The F_O-V_In complex in cubic In₂O₃ (charge -1, spin 1/2, on the In site with 6 O at a mean 2.19 Å, about C1 symmetry, nucleus: In with 6 O at 2.13 to 2.26 Å, 4.76 Å from the atom with the most spin) was studied in DD-PBE0 on HSE06 geometries (remark: this charge is never the stable one), where its NQCC of ¹¹⁵In equals -89.9 MHz and its spin-up minus spin-down electron count in the atom's Voronoi cell equals 0.001 electrons.
Within harmonic transition-state theory on RPBE//rev-vdW-DF2, the reaction Al(CH3CH(CH2)CH3)2(EtCp)* → Al(CH3CH(CH2)CH3)2* + (EtCp)* on Al/Ir-terminated IrAl(110) (remark: no saddle was found on the path) is found to have a log10 k_fwd (s⁻¹) at 200 °C of 13.0, a log10 k_fwd (s⁻¹) at 300 °C of 13.1, a log10 k_fwd (s⁻¹) at 400 °C of 13.1, a log10 of the backward rate constant in site⁻¹ s⁻¹ at 300 °C and unit coverages of 7.4 and a log10 of the fraction of gas-phase collisions with the surface that lead to reaction at 300 °C of -4.1.
Within r2SCAN, N on O's site next to interstitial H in HfO2 (Pca21) (charge 0, at a 3-fold site of O, C1 symmetry, local vibrational mode: the highest of 3, mainly a stretch of N-H) is found to have a harmonic wavenumber ν̃ of 3431 cm^-1, a wavenumber ν̃ in the harmonic approximation for ²H on the defect's H site of 2500 cm^-1 and a harmonic LVM frequency (defect nitrogen as ¹⁵N instead of ¹⁴N) of 3424 cm^-1.
one N atom replacing one O atom in amorphous In-Ga oxide (In:Ga atomic ratio 1:2) (in place of an O atom that was bonded to four Ga atoms at 1.88, 1.94, 2.03 and 2.07 Å) was studied in r2SCAN (remark: a learned potential made the glass; not checked against measurements, and a related check on crystals missed; one site in one model), where its (1−/1+) level relative to the valence band maximum equals 1.12 eV.
Within HSE06, a Hf atom (bonded to 6 O at 2.01 to 2.50 Å; 5.6 Å into the amorphous HfO2 from the interface) in a stack of a-HfO₂/a-InGa₃Zn₂O₈ stack (remark: one small model of the interface) is found to have a net charge on Hf from ground-state IAO population analysis of 1.51 e.
the gas-phase dissociative electron attachment e⁻ + CoCp2 → CoCp + Cp⁻ was studied in PBE0-D3(BJ)//ωB97X-D3(BJ) (remark: not checked against measurements; a ground state's spin is unsure), where its 0 K thermochemical threshold energy equals 1.79 eV.
Within DD-RSH-CAM, Liᵢ in hexagonal MoSi₂ is found to have a shortest Li–Si bond length, q = +1 of 1.99 Å.
Within RPBE//rev-vdW-DF2, HCHO adsorbed on Al-terminated RuAl(100) (remark: the same calculation in rev-vdW-DF2 missed its lab check on binding energies) is found to have a Gibbs free energy change on adsorption (harmonic) at 200 °C and 10 Pa of -0.17 eV, a Gibbs free energy change on adsorption (harmonic) at 300 °C and 10 Pa of 0.09 eV and a Gibbs free energy change on adsorption (harmonic) at 400 °C and 10 Pa of 0.33 eV.
An In atom (bonded to 6 O at 2.10 to 2.26 Å) in amorphous InGaZnO₄ cooled from the melt at 3 K/ps (pristine structure from quench run 7) was studied in r2SCAN (remark: such values missed their lab check, which had only other elements; a learned potential made the glass), where its nuclear quadrupole interaction constant C_Q(¹¹⁵In) equals 188 MHz and its electric field gradient asymmetry parameter equals 0.19.
Within transition-state theory on r2SCAN+rVV10, the reaction [C6H13S]* + MoCl5 → Cl* + [C6H13S]MoCl4 at a full inhibitor layer of hexanethiol (bound by HexSH → C6H13S* + ½ H2; 6.1 per nm²) on bare W(110) (1.48 nm² cell, gas at 10 Pa) (remark: not checked against measurements; each molecule is taken to wait as the bound ion; from a constrained structure, not a true saddle; the adsorbed precursor is ionized, so this holds only at about one per cell; the top may be a constrained point on the way into the layer; with estimated vibrations) is found to have a log10 A (s⁻¹), reaction from the adsorbed state, 400 °C of 12.2 and a log10 of the forward rate constant from the adsorbed state (s⁻¹) at 400 °C of -15.4.
Within r2SCAN with HSE06 band edges, B_N in β-Si₃N₄ (at the 2c position, 3 × Si at ⟨d⟩ = 1.73 Å, Δμ = 0 for every species exchanged, relative to its elemental phase) (remark: not checked against measurements) is found to have a formation energy with the Fermi level at midgap of 4.68 eV and a favoured charge state with the Fermi energy at the middle of the band gap of 0.00 e.
Within DD-r2SCAN, Sc_Si in alpha-quartz SiO₂ (P3₂21) (ground-state configuration in each charge state) (remark: not checked against measurements) is found to have an Ω_rel at q = 0 of 22.0 Å³.
The reaction MoOCl3* + H2 → MoHCl3(OH)* on amorphous Al2O3 with 7.2 OH per nm², carrying the product of O-H* + MoOCl4 → O-MoOCl3* + HCl (1.11 nm² cell, gas at 10 Pa) was studied in transition-state theory on ωB97M-V//r2SCAN+rVV10 (remark: not checked against measurements; one patch of a glass that a learned potential made; the product can fall back, so it assumes a further step that takes 1 s; the slab has a lower form; with estimated vibrations), where its log10 of the net rate per site in s⁻¹ at 150 °C, for this reaction in the absence of competing ones equals -20.7, its log10 of the net rate per site in s⁻¹ at 250 °C, for this reaction in the absence of competing ones equals -16.3, its log10 of the net rate per site in s⁻¹ at 350 °C, for this reaction in the absence of competing ones equals -14.2 and its log10 of the net rate per site in s⁻¹ at 450 °C, for this reaction in the absence of competing ones equals -13.8.
Within ωB97M-V//ωB97X-D3(BJ), the gas-phase dissociative electron attachment e⁻ + ZrCpBr3 → ZrBr3 + Cp⁻ (remark: not checked against measurements) is found to have a 0 K thermochemical threshold energy of 2.47 eV.
Within PBE0-D3(BJ)//ωB97X-D3(BJ), the gas-phase ion-pair formation e⁻ + SnH2(PMe3) → SnH(PMe3)⁺ + H⁻ + e⁻ (remark: not checked against measurements) is found to have a 0 K thermochemical threshold energy of 7.88 eV.
Within ωB97X-D3(BJ), gaseous GeH3 (name: germyl radical) is found to have a harmonic wavenumber of normal mode 1 of 6 in order of increasing frequency of 729 cm^-1, a harmonic wavenumber of normal mode 2 of 6 in order of increasing frequency of 874 cm^-1, a harmonic wavenumber of normal mode 3 of 6 in order of increasing frequency of 874 cm^-1, a harmonic wavenumber of normal mode 4 of 6 in order of increasing frequency of 2143 cm^-1, a harmonic wavenumber of normal mode 5 of 6 in order of increasing frequency of 2173 cm^-1 and a harmonic wavenumber of normal mode 6 of 6 in order of increasing frequency of 2173 cm^-1.
Within B3LYP-D4/C-PCM, TS2 for Si–O bond cleavage in Si(OSiH₃)₂F-OSiH₃ (SiO₂ cluster model) by aqueous NH₂O⁻ (3 further explicit waters, etchant at 1 mol/L, associative path; at this point: Si-O forms) is found to have a Si–O(leaving group) distance of 1.725 Å, a magnitude of the imaginary vibrational frequency of 64 cm^-1, an incipient Si–O bond length of 2.768 Å and a ∠(incoming group···central atom–leaving group) of 79 °.
Within r2SCAN, InGaZnO₄ (R3m) with [Si_In] = 4.9×10²⁰ cm⁻³ (4% of all In sites) (non-SOC calculation, crystal with distinct Ga and Zn layers, ordered array of charge-neutral dopants, undoped lattice constants from r2SCAN) (remark: not checked against measurements) is found to have a penetration of the Fermi level into the conduction band of the impurity-free host with as many electrons in a uniform positive background of 0.789 eV.
polar orthorhombic (Pca21) ZrO₂ with Sc on 6.25% of the cation sites and compensating vacancies on 1.56% of the O sites ((111)-oriented film at -2% biaxial strain, single Zr₃₀Sc₂O₆₃ special quasirandom structure, lowest unconstrained polarization-switching path found for 32 formula units) was studied in HSE06 on r2SCAN+rVV10 geometries, where its calculated band gap (at the transition state) equals 5.30 eV.
gaseous Cr(CO)5 (name: pentacarbonylchromium) was studied in r2SCAN-D4//ωB97X-D3(BJ), where its vertical ionisation energy (VIE) equals 8.49 eV.
Within RPBE, scandium impurity at the CSL Σ7 (21-30)[0001] symmetric tilt boundary in close-packed hexagonal ruthenium (A = 0.61 nm² per solute) (remark: the same calculation in r2SCAN missed its lab check) is found to have a minimum segregation energy over all sites, relative to a substitutional site in bulk Ru (negative if bound) of -1.97 eV.
the isolated neutral Be–Pt diatomic system (lowest-energy state found, with respect to the isolated atoms) was studied in scalar-relativistic MP2 (remark: not checked against measurements), where its potential energy of interaction with the atoms 0.45 Å apart equals 680.6 eV, its potential energy of interaction with the atoms 0.5 Å apart equals 496.6 eV and its potential energy of interaction with the atoms 0.6 Å apart equals 279.5 eV.
the elementary step cyclo[CH(SiH)CHCHCHCH]_ads → Cp_ads + SiH_ads at the nickel/silicon-terminated NiSi(111) surface was studied in harmonic transition-state theory on r2SCAN+rVV10//rev-vdW-DF2 (remark: the same calculation in rev-vdW-DF2 missed its lab check on barriers), where its log10 k_fwd (s⁻¹) at 200 °C equals 8.0, its log10 k_fwd (s⁻¹) at 300 °C equals 9.1, its log10 k_fwd (s⁻¹) at 400 °C equals 9.9 and its log10 of the backward rate constant in site⁻¹ s⁻¹ at 300 °C and unit coverages equals -1.5.
Within HSE06+rVV10 on r2SCAN+rVV10 geometries, lone chromium adatom on suspended monolayer 1H-WS₂ with one oxygen dopant replacing an S atom of the upper face (remark: the same calculation in r2SCAN+rVV10 missed its lab check; the path crosses beside the opening) is found to have an energy at the top of the pass-through barrier, relative to the atom far from the sheet of 3.33 eV and a saddle-point energy for permeation through the sheet, relative to an adatom on the pristine sheet of 4.16 eV.
the gas-phase ligand exchange Ru(CH3)Cp(CO)2 + Si2H6 → RuHCp(CO)2 + CH3SiH2SiH3 was studied in transition-state theory with Eckart tunneling on PW6B95-D3(BJ)//ωB97X-D3(BJ) (remark: not checked against measurements; part of the path wasn't followed, so the barrier may be higher), where its log10 of the high-pressure-limit rate constant (cm³ molecule⁻¹ s⁻¹) at 100 °C equals -39.2, its log10 of the high-pressure-limit rate constant (cm³ molecule⁻¹ s⁻¹) at 200 °C equals -34.1, its log10 of the high-pressure-limit rate constant (cm³ molecule⁻¹ s⁻¹) at 300 °C equals -30.7 and its log10 of the high-pressure-limit rate constant (cm³ molecule⁻¹ s⁻¹) at 400 °C equals -28.3.
vacancy-compensated Ni-doped HfO₂ (monoclinic, P21/c) with 9.38% Ni on cation sites and 4.69% vacancies on O sites (fully relaxed, single Hf₂₉Ni₃O₆₁ SQS) was studied in LDA (remark: not checked against measurements), where its shortest lattice parameter of the pseudocubic cell equals 5.059 Å, its middle pseudocubic lattice parameter equals 5.094 Å and its largest pseudocubic lattice parameter equals 5.229 Å.
Within PBE0-D3(BJ)//ωB97X-D3(BJ), the exit-channel complex of the gas-phase TaCl₅ + Al(CH₃)₃ → Ta(CH₃)Cl₄ + Al(CH₃)₂Cl ligand exchange (spin multiplicity 1) (remark: not checked against measurements) is found to have an enthalpy at 298 K with respect to the infinitely separated reactants of -119.3 kJ mol⁻¹.
The Ge_Ga-V_Ga complex in wurtzite GaN (charge 0, spin 1, about C1 symmetry, nucleus: N with 3 Ga at 1.92 to 1.93 Å, 3.6 Å from the atom with the most spin) was studied in DD-PBE0 on HSE06 geometries, where its ¹⁴N Fermi contact hyperfine constant equals 16.9 MHz, its nitrogen-14 anisotropic hyperfine parameter (A∥ − a)/2 equals 18.4 MHz, its ¹⁴N nuclear quadrupole coupling constant equals 3.80 MHz and its spin-up minus spin-down electron count in the atom's Voronoi cell equals 0.800 electrons.
Within LAK on r2SCAN geometries, an O atom (bonded to 3 Ga; 3.95 Å from the defect) at interstitial H (charge -1; as H on metal; nearest metals Ga at 1.5 Å, Ga at 2.9 Å, Ga at 2.9 Å, Ga at 3.0 Å and Ga at 3.0 Å) in Ga₂O₃ in the amorphous phase (remark: such values missed their lab check; a learned potential made the glass; usually not the lowest form at this charge; includes a lasting rearrangement of the glass) is found to have a ¹⁷O quadrupolar coupling constant C_Q of 5.98 MHz.
Within ωB97M-V//ωB97X-D3(BJ), gaseous Hf(NEtMe)4 (name: tetrakis(ethylmethylamido)hafnium (TEMAH)) (remark: more diffuse functions might bind the anion more; the ion is at best metastable) is found to have a Hf 5d component of the MO hosting the attached electron after geometry relaxation of the anion of 72 %, a Hf 6s component of the MO hosting the attached electron after geometry relaxation of the anion of 14 % and an RMS orbital radius of the additional electron in the relaxed negative ion of 2.0 Å.
Within r2SCAN, an In atom (bonded to 5 O; 2.59 Å from the defect) at interstitial H (charge +1; as a hydroxyl; nearest metals Ga at 2.5 Å, In at 2.6 Å, In at 2.6 Å, Zn at 2.8 Å and In at 2.9 Å) in amorphous 2:1:1 indium-gallium-zinc oxide (remark: such values missed their lab check, which had only other elements; a learned potential made the glass) is found to have a nuclear quadrupole interaction constant C_Q(¹¹⁵In) of 143 MHz and an electric field gradient asymmetry parameter of 0.34.
Within r2SCAN+rVV10, Al₀.₆₇Sc₀.₃₃N with 12.5% cation-site Y doping in the layered-hexagonal (h-BN-type) phase, layers held planar (fully relaxed, single Al₂₆Sc₁₆Y₆N₄₈ SQS) is found to have an effective coordination number of Al of 4.3, a d_mean(Al), bond length of 1.984 Å, an effective coordination number of Sc of 4.8, a d_mean(Sc), bond length of 2.133 Å, an effective coordination number of Y of 4.9 and a d_mean(Y), bond length of 2.244 Å.